Calculated properties

r²SCAN predicts that PdIn2 (Fm-3m) has a volume of 21.8 Å³/atom.